{"compound": "Ag2SnBr6", "space_group": "Fm-3m", "method": "DFT-PBEsol", "harmonic average of the effective mass of holes over crystal directions [mₑ]": 0.970}
{"compound": "MoSSe", "system": "atomically thin sheet, +1.6% uniaxial strain in its plane, at right angles to a shortest lattice vector, other dimensions held", "method": "GFN1-xTB (tight binding)", "harmonic average of the effective mass of holes over crystal directions [mₑ]": 1.356, "strain energy per atom [meV atom⁻¹]": 1.991, "uniaxial membrane stress (negative in compression) [N/m]": 1.225}
{"compound": "ordered BaZr0.5Ti0.5O3", "space_group": "Pmm2", "system": "-1% biaxial strain in the (001) plane", "method": "DFT-PBEsol", "remark": "doubtful", "harmonic average of the effective mass of holes over crystal directions [mₑ]": 1.237}
{"compound": "Na3CuO3", "space_group": "P42/mnm", "system": "+1.5% biaxial strain in the (110) plane", "method": "DFT-PBEsol", "remark": "doubtful", "harmonic average of the effective mass of holes over crystal directions [mₑ]": 7.369}
{"compound": "Pb2ZrTiO6", "space_group": "P4/mmm", "system": "at 3 GPa", "method": "DFT-PBE", "harmonic average of the effective mass of holes over crystal directions [mₑ]": 0.408}
{"compound": "beta-tin(II) sulfide", "system": "+2.4% uniaxial strain along [001], other dimensions held", "method": "DFT (LDA)", "harmonic average of the effective mass of holes over crystal directions [mₑ]": 0.124, "strain energy per atom [meV atom⁻¹]": 4.246, "uniaxial stress σ (positive in tension) [GPa]": 2.408, "lab value": "unstrained SnS (orthorhombic, Pnma): hole mass 0.95 m_e (density-of-states)"}
{"compound": "SnPt2S6", "space_group": "P-31m", "system": "-2% biaxial strain in the (0001) plane", "method": "GLLB-SC", "harmonic average of the effective mass of holes over crystal directions [mₑ]": 0.877}
{"compound": "Li2ZrTeO6", "space_group": "R3", "method": "DFT-PBEsol", "remark": "doubtful", "harmonic average of the effective mass of holes over crystal directions [mₑ]": 2.579}
{"compound": "sodium lanthanum titanate", "space_group": "Pmm2", "system": "at 2.5 GPa", "method": "DFT-r2SCAN", "remark": "doubtful", "harmonic average of the effective mass of holes over crystal directions [mₑ]": 1.375}
{"compound": "ordered W0.5Mo0.5Te2", "space_group": "P-3m1", "system": "+1.5% biaxial strain in the (0001) plane, other dimensions held", "method": "rev-vdW-DF2", "harmonic average of the effective mass of holes over crystal directions [mₑ]": 1.401, "strain energy per atom [meV atom⁻¹]": 5.285, "mean in-plane stress (negative in compression) [GPa]": 2.230}
{"compound": "TiSiS4", "space_group": "P2", "method": "DFT-r2SCAN", "harmonic average of the effective mass of holes over crystal directions [mₑ]": 1.018}
{"compound": "γ-lithium orthovanadate", "method": "DFT (LDA)", "remark": "doubtful", "harmonic average of the effective mass of holes over crystal directions [mₑ]": 4.195}
{"compound": "lithium tantalate", "space_group": "Pnma", "method": "GLLB-SC", "remark": "doubtful", "harmonic average of the effective mass of holes over crystal directions [mₑ]": 3.571}
{"compound": "MgSnO3", "space_group": "C2/m", "method": "DFT-PBEsol", "remark": "doubtful", "harmonic average of the effective mass of holes over crystal directions [mₑ]": 2.453}
{"compound": "Hf2ZrGeO8", "space_group": "R3m", "method": "BLYP", "harmonic average of the effective mass of holes over crystal directions [mₑ]": 1.118}
{"compound": "LiAgTa2O6", "space_group": "R32", "system": "+3% biaxial strain in the (0001) plane", "method": "DFT-PBE", "remark": "doubtful", "harmonic average of the effective mass of holes over crystal directions [mₑ]": 2.336}